DFT results

1. pyrite PdSe<sub>2</sub>, neutral interstitial Se, supercell of 24 atoms: GGA-PBEsol density of states within about 0.4 eV of the Fermi energy 0.493 states/eV per atom
2. Zn<sub>3</sub>Mg<sub>2</sub>O<sub>5</sub> (space group Cm), Al incorporated on the Zn sublattice (site 3 of 3), 1/9 substitution: GGA-PBEsol (remark: doubtful: it relaxed to a cell whose proportions differ from the given one's by over 8%) ΔE<sub>sub</sub> -2.6 eV
3. ZnMg<sub>3</sub>Se<sub>3</sub>S (space group Cm): PET-OMAD-S (machine-learned potential) E<sub>mix</sub> (ref. Mg<sub>3</sub>ZnSe<sub>4</sub> and Mg<sub>3</sub>ZnS<sub>4</sub>, both Cm) 6.409 meV atom⁻¹
4. Cd<sub>2</sub>Na<sub>5</sub>As<sub>3</sub> (space group I4/mmm), Ba incorporated on the Na sublattice (11-fold site), 20% Ba substitution: WC density of states within about 0.4 eV of the Fermi energy 0.268 states/eV per atom